{"formula": "NiSi", "sg": "Pnma", "case": "P on Ni's site", "xc": "RPBE", "remark": "not checked against measurements", "formation energy above that of the most favorable P site, at the Ni-rich extreme where the formation energy of a native defect falls to zero [eV]": 3.71, "formation energy above that of the most favorable P site, at the Si-rich extreme where the formation energy of a native defect falls to zero [eV]": 0.00, "E_f − E_f,min for P sites at mid-range chemical potentials [eV]": 1.84}
{"formula": "La3HfBi5", "sg": "P6_3/mcm", "case": "geometry optimized at the r²SCAN level", "xc": "r2SCAN+SOC + Boltzmann transport with a constant relaxation time", "remark": "the same calculation in r2SCAN missed its lab check on Hall coefficients for a constant mean free path; without dispersion, so weakly bound layers or chains may lie too far apart; so anisotropic that a polycrystal's value can lie far from the mean", "ordinary Hall coefficient R0 at 295 K in a weak field parallel to a (negative for electron-like carriers) [×10⁻¹⁰ m³/C]": 5.65, "ordinary Hall resistivity per unit field ρH/B at 295 K for weak B along c (negative for electron-like conduction) [×10⁻¹⁰ m³/C]": 42.3, "direction-averaged initial slope dρ_H/dB of the ordinary Hall resistivity at 295 K (negative if electron-like) [×10⁻¹⁰ m³/C]": 17.9}
{"formula": "single molybdenum adatom on Cu(111) whose surface layer is a quarter Zr", "xc": "transition-state theory on r2SCAN+rVV10", "remark": "not checked against measurements; the added element's arrangement is assumed", "surface-diffusion hop rate per path, lowest-barrier direction, 25 °C [s⁻¹]": 5.8e+10}
{"formula": "α-cristobalite SiO2(101) surface with 4.9 single silanol groups per nm²", "case": "band of the symmetric C-H stretch of CH3 bonded to C (3 modes per cell) at the reacting site after the step O-H* + Hf(NEtMe)4 → O-Hf(NEtMe)3* + HNEtMe, simulation cell of 1.6 nm²", "xc": "r2SCAN+rVV10", "remark": "not checked against measurements; the product may have lower forms", "surface-normal component of the infrared intensity per cell [km/mol]": 4.9}
{"formula": "Hf(MeCp)2Me(OMe) adsorbed on Si0.5Ge0.5(100)-(2×1), with one H on each dimer atom", "case": "molecular adsorbate, areal density 0.41 nm⁻²", "xc": "RPBE-D3//r2SCAN+rVV10", "remark": "not checked against measurements; one random arrangement of the alloy", "adsorption energy E_ads (negative = exothermic) [eV]": -0.60}
{"formula": "Ti(NMe2)4 adsorbed on hydroxylated monoclinic ZrO2(-111), with 4.5 bridging OH per nm²", "case": "molecular adsorbate, areal density 0.75 nm⁻²", "xc": "ωB97M-V//r2SCAN+rVV10", "remark": "not checked against measurements; a bond of the surface opens", "adsorption energy E_ads (negative = exothermic) [eV]": -1.80}
{"formula": "a (001) superlattice of anatase TiO2 and HfO2", "case": "1 and 1 cation planes in turn, stress-free, space group C2, the ideal anatase cell's axes a ≤ b", "xc": "r2SCAN+rVV10", "remark": "not checked against measurements", "mean Ti polar displacement along the a axis [Å]": 0.098, "site-averaged Ti polar displacement δb [Å]": 0.098, "polar displacement parallel to c averaged over titanium sites [Å]": 0.000}
{"formula": "wurtzite AlN", "sg": "P63mc", "case": "Ge on Al's site, net spin 1 μB at charge 0 and 0 μB at charge -1", "xc": "hybrid DFT (HSE06)", "remark": "one charge is never the lowest (negative U)", "ΔQ (0/-1) [amu^½ Å]": 4.08, "peak atomic displacement for the 0/-1 charge-state pair [Å]": 0.76}
{"formula": "CH2CHCHC adsorbed on the Pt (111) facet", "xc": "rev-vdW-DF2", "Bader net charge Q_ads [e]": -0.07, "adsorbate-induced work function change, one adsorbate per 1.29 nm² [eV]": -0.78, "highest adsorbate normal-mode frequency (harmonic approximation) [cm⁻¹]": 3059}
{"formula": "the gas-phase dissociative ionization e⁻ + Ru(Me-amd)2 → Ru(Me-amd)⁺ + Me-amd + 2 e⁻", "case": "Me-amd: N,N'-dimethylacetamidinato", "xc": "ωB97M-V//ωB97X-D3(BJ)", "remark": "not checked against measurements", "thermochemical threshold Eth(0 K) [eV]": 10.17}
{"formula": "dissociative electron attachment to gas-phase CoBr(CO) producing CoBr⁻ and CO", "xc": "PBE0-D3(BJ)//ωB97X-D3(BJ)", "remark": "not checked against measurements; a ground state's spin is unsure", "thermochemical threshold Eth(0 K) [eV]": 0.42}
{"formula": "an isolated pair of neutral Cu and Bi atoms", "case": "lowest electronic state found, spin-unrestricted", "xc": "scalar-relativistic r2SCAN", "difference between the numbers of majority- and minority-spin electrons at 1.6 Å": 2, "difference between the numbers of majority- and minority-spin electrons at 1.8 Å": 2, "difference between the numbers of majority- and minority-spin electrons at 2 Å": 2, "difference between the numbers of majority- and minority-spin electrons at 2.2 Å": 2}
{"formula": "HF adsorbed on Si(100)-(2×1), with one F on each dimer atom", "case": "coverage 0.85 per nm², intact", "xc": "rev-vdW-DF2//r2SCAN+rVV10", "remark": "not checked against measurements", "adsorption energy E_ads (negative = exothermic) [eV]": -0.34}
{"formula": "gas-phase abstraction Nb((CH3)3CN)(N(CH3)2)3 + H → Nb(CH3C(CH2)(CH3)N)(N(CH3)2)3 + H2", "xc": "PW6B95-D3(BJ)//ωB97X-D3(BJ)", "remark": "the same calculation in ωB97M-V missed its lab check on transition metals' reaction enthalpies", "heat of reaction ΔH at 298 K [kJ/mol]": -0.9}
{"formula": "diniobium nitride", "sg": "P-31m", "case": "Co solute, Δμi ≤ 0 and vacancy E_f ≥ 0 as the only bounds on the rich limits, no limits from other compounds", "xc": "RPBE on r2SCAN geometries", "remark": "the same calculation in r2SCAN missed its lab check; this route is in doubt", "activation energy for Nb-vacancy-mediated diffusion at equilibrium under Nb-rich conditions, referenced to the most stable site [eV]": 4.90, "N-rich equilibrium activation enthalpy of diffusion via V_Nb, with its most stable site as the zero of energy [eV]": 3.68}
{"formula": "amorphous Si3N4 with 4.3 NH2 and 4.3 NH per nm²", "case": "MoCl5 adsorbed on a full inhibitor layer of methanesulfonic acid (bound by MeSO3H + NH2* → CH3SO3* + NH3; 3.4 per nm²), 1.16 nm² cell, gas at 10 Pa", "xc": "transition-state theory on HSE06-D3(BJ)//r2SCAN+rVV10", "remark": "not checked against measurements; one patch of a glass that a learned potential made; the slab has a lower form; with estimated vibrations", "log10 of the equilibrium fractional coverage of the molecular (non-dissociated) precursor state at 400 °C, ignoring its reactions": -8.7}
{"formula": "a-HfO2/a-Al2O3 stack", "case": "Hf atom (bonded to 5 O at 1.98 to 2.25 Å; 2.3 Å from the defect's centre; 2.0 Å into the amorphous HfO2 from the interface) at an O vacancy (charge +2; 3.1 Å into the amorphous HfO2 from the interface) in a stack", "xc": "r2SCAN ΔSCF on HSE06 geometries", "remark": "atoms' shifts narrowly missed their lab check; one small model of the interface; the frozen core made Hf's shifts 21% too large in test molecules", "Hf 4f chemical shift from the average binding energy in the bulk-like region of the amorphous HfO2 in the absence of the defect [eV]": 1.17}
{"formula": "Ga dangling bond (backed by three As) with Si in place of the Ga near the interface of Al2O3 on In0.5Ga0.5As(110)", "case": "in In0.5Ga0.5As, 0.8 Å from interface 2 (lower (110) face of In0.5Ga0.5As, against Al2O3)", "xc": "hybrid DFT (HSE06)", "remark": "one site in one model", "integrated spin density in charge state 0 [Bohr magnetons]": 0.00, "minimum bond length at the Si atom (Si–As bond), charge state 0 [Å]": 2.442, "IAO charge of the Si atom, charge state 0 [e]": 0.02}
{"formula": "trisilylamine adsorbed on 4H-SiC(0001), with one H on each top Si atom", "case": "coverage 1.02 per nm², intact", "xc": "r2SCAN+rVV10", "closest nonbonded contact between adsorbate Si and surface H [Å]": 3.38}
{"formula": "polar Pca2₁ phase of ZrO2 with 12.5 cat.% La and compensating vacancies on 3.12% of O sites", "case": "fully relaxed, single Zr28La4O62 SQS", "xc": "r2SCAN+rVV10", "remark": "the polar phase is strongly distorted", "mean static dielectric constant at fixed strain": 29.6, "static dielectric constant for E ∥ a (long axis), clamped cell": 23.9, "constant-strain static dielectric constant, b-axis component": 30.5, "static relative permittivity εr along the polar c-axis at constant strain": 34.4}
{"formula": "rock salt ZnO with Mg on 41.7% of the cation sites", "case": "stress-free, one quasi-random Zn28Mg20O48 cell", "xc": "r2SCAN+rVV10", "mean Zn charge state from Bader partitioning, positive for electron loss [e]": 1.32, "mean Mg charge state from Bader partitioning, positive for electron loss [e]": 1.75, "mean O charge state from Bader partitioning, positive for electron loss [e]": -1.50}
{"formula": "gas-phase oxidative addition Ir(EtCp) + NH3 → IrH(EtCp)(NH2)", "xc": "PBE0-D3(BJ)//ωB97X-D3(BJ)", "remark": "the same calculation in ωB97M-V missed its lab check on activation energies; strong spin-orbit coupling is left out", "H(TS) − H(separated reactants) at 298 K on the triplet (S = 1) surface [kJ/mol]": -79.0}
{"formula": "indium gallium zinc oxide", "sg": "R3m", "case": "Mg_In center, ordered approximant, net defect charge +1 e, 1×10²⁶ defects/m³, e-ph scattering omitted", "xc": "HSE06 (partly with r2SCAN force constants) + T-matrix and Boltzmann transport", "remark": "the same calculation in r2SCAN missed its lab check on dopants that give free carriers; the defect's scattering is probably a little low; the real, disordered material conducts heat much less well", "300 K lattice thermal conductivity k⊥c [W/(m K)]": 20.8, "κph(300 K) along c [W/(m K)]": 16.0}
{"formula": "gaseous Ge(NH2)4", "case": "name: tetraaminogermane", "xc": "ωB97X-D3(BJ)", "Hirshfeld charge on Ge [e]": 0.53, "stockholder (Hirshfeld) charge on each amido group [e]": -0.13}